Computed values

LiF(100), ligand transfer F* + SiCl4 → Cl* + SiFCl3, which hands Cl to a top Li atom (originally bonded to 5 F), 1.18 nm² cell by r2SCAN+rVV10 (remark: the saddle covers only a later part of the step) -> Bader charge of the reacting Li atom at the transition state 0.91 e, Bader charge of the reacting F atom at the transition state -0.90 e, Bader charge of the reacting Si atom at the transition state 3.08 e, Bader charge of the reacting Cl atom at the transition state -0.79 e